Computed values

When TaCN3 (R32) is calculated with r²SCAN+rVV10, the magnetization M is 0.00 μB per atom.
When hexagonal Be<sub>6</sub>Zr<sub>4</sub>Sc<sub>2</sub>Si<sub>3</sub>B<sub>3</sub> (P-62m, #189) is calculated with DFT-r2SCAN, the magnetization M is 0.00 μB per atom.
When triclinic HfScC<sub>2</sub>N<sub>5</sub> (P-1, #2) is calculated with r²SCAN+rVV10, the D<sub>calc</sub> is 5.68 g/cc, the energy above the convex hull of competing phases is 78 meV atom⁻¹ and the crystal binding energy relative to isolated atoms is 6.58 eV per atom.
We ran diffusion Monte Carlo on cohesion (with LDA's fixed nodes, against r²SCAN) on tetragonal BaBe<sub>2</sub>N<sub>2</sub> (barium beryllium nitride) (I4/mcm, #140) and found that its ΔE<sub>coh</sub> (DMC − DFT) is -0.18 eV per atom.
When a (01-15)-oriented surface of rhombohedral Th-Co compound ThCo<sub>3</sub> (R-3m, #166) is calculated with DFT-r2SCAN (remark: perhaps lowered by a distortion), the specific surface energy is 1.49 J m⁻².
When orthorhombic CoMnO<sub>2</sub> (cobalt manganese oxide) (Pmn2<sub>1</sub>, #31) is calculated with DFT-r2SCAN, the bulk modulus B is 84 GPa.
When trigonal PtAgC (platinum silver carbide) (P3, #143) is calculated with DFT-r2SCAN, the volume is 14.1 Å³/atom.
We ran DFT-r2SCAN on orthorhombic Co<sub>5</sub>La<sub>6</sub>GeC<sub>5</sub> (Pmmm, #47) and found that its bulk modulus B is 104 GPa.
We ran DFT-r2SCAN on monoclinic Zr<sub>2</sub>GeO<sub>2</sub> (P2<sub>1</sub>/m, #11) (spin-restricted) and found that its D<sub>calc</sub> is 6.44 g/cc, its crystal binding energy relative to isolated atoms is 6.73 eV per atom and its N(E<sub>F</sub>) is 0.124 per eV per atom.
We ran r²SCAN+rVV10 on IrI2Br2 (#12) and found that its D<sub>calc</sub> is 5.84 g/cc, its energy above the convex hull of competing phases is 104 meV atom⁻¹ and its crystal binding energy relative to isolated atoms is 2.85 eV per atom.
When tetragonal Mn-Ir compound Mn<sub>13</sub>Ir<sub>7</sub> (P4/m, #83) is calculated with r²SCAN with spin-orbit coupling in second variation, the r2SCAN orbital moment on the atom with the largest magnetic moment is 0.032 Bohr magnetons.
When SnSbTe (P-3m1) is calculated with r²SCAN+rVV10, the bulk modulus B is 48 GPa.